Computed values

Mg1 O6 Os1 Sr2 (I4/m)
functional: r²SCAN
mass per unit volume: 6.60 g/cm³
formation energy ΔEcp relative to the most competing phases: -67 meV atom⁻¹
cohesive energy of the solid: 5.52 eV/atom
DOS at the Fermi level: 0.34 per eV per atom

CrMoO4 (I41md)
functional: r²SCAN
mass per unit volume: 5.56 g/cm³
cohesive energy of the solid: 5.64 eV/atom

Co1 K5 O2 S1 (P4/mmm)
functional: r²SCAN+rVV10
mass per unit volume: 2.27 g/cm³
formation energy ΔEcp relative to the most competing phases: -5 meV atom⁻¹
cohesive energy of the solid: 3.29 eV/atom

Pd6 Si2 Zn1 (P6̄2m)
functional: r²SCAN
mass per unit volume: 9.72 g/cm³
formation energy ΔEcp relative to the most competing phases: 81 meV atom⁻¹
cohesive energy of the solid: 4.48 eV/atom
DOS at the Fermi level: 0.33 per eV per atom

Fe15 Th2 W2 (R3̄m)
functional: r²SCAN
mass per unit volume: 10.12 g/cm³
formation energy ΔEcp relative to the most competing phases: 63 meV atom⁻¹
cohesive energy of the solid: 5.08 eV/atom
DOS at the Fermi level: 0.75 per eV per atom

Co1 H1 O2 (Pnnm), spin-unpolarized
functional: r²SCAN+rVV10
mass per unit volume: 5.68 g/cm³
cohesive energy of the solid: 4.54 eV/atom
experiment: Co1 H1 O2 (R-3m): density = 4.72 g/cm³

LiAgAl2Te4 (I-4)
functional: r²SCAN+rVV10
mass per unit volume: 4.72 g/cm³
formation energy ΔEcp relative to the most competing phases: 0 meV atom⁻¹
cohesive energy of the solid: 3.40 eV/atom

Mn3 O8 P2 (R3̄m)
functional: r²SCAN+U
mass per unit volume: 4.18 g/cm³
experiment: Mn3 O8 P2 (phase not stated): density = 3.798 g/cm³ (X-ray cell)